Simulation summary

When an extra Ir atom in organosilicate glass (SiCOH) with one methyl group to each Si (mean over cells' lowest sites) is calculated with DD-PBE0 on r2SCAN geometries (remark: not checked against measurements; the glass is a bond-switching model; this method may prefer other sites), the double donor level (2+/+) above Ev is 2.17 eV.